Task: estimate the DFT-LDA result for BaAg3Ge (I4mm, no. 107).
Answer: calculated energy band gap 0.0 eV

Q: What does DD-r2SCANH give for ordered AuAlSe1.5Te0.5 (C2, no. 5)?
A: The calculated energy band gap is 2.1 eV.

Task: estimate the rev-vdW-DF2 result for PtSSe (R-3m, no. 166).
Answer: calculated energy band gap 0.0 eV

Q: What does DFT (PBEsol) give for YNi2In (R-3m, no. 166)?
A: The calculated energy band gap is 0.0 eV.

Task: estimate the hybrid DFT (HSE06) result for BaMg2Se3 (Immm).
Answer: calculated energy band gap 2.5 eV

Q: What does revM06 give for MgHg5S2Te4 (P3m1) (at 6 GPa)?
A: The calculated energy band gap is 1.2 eV.

Q: What does TM give for CrB3 (R-3m, no. 166)?
A: The calculated energy band gap is 0.0 eV.

Task: estimate the hybrid DFT (HSE06) result for AgInSnTe3Se (P1, no. 1).
Answer: calculated energy band gap 1.4 eV

Q: What does hybrid DFT (HSE06) give for ordered Rb0.5K0.5ZnP (P-3m1, no. 164)?
A: The calculated energy band gap is 1.6 eV.

Q: What does r2SCAN+SOC give for BaZnGa2Al (I-4m2) (+1% uniaxial strain along [001])?
A: The calculated energy band gap is 0.0 eV.

Q: What does vdW-DF3-opt1 give for Ca2AsI (R3m)?
A: The calculated energy band gap is 1.6 eV.

Task: estimate the DD-RSH-CAM result for ordered In0.25Ga0.5Al0.25P (P-42m, no. 111).
Answer: calculated energy band gap 2.3 eV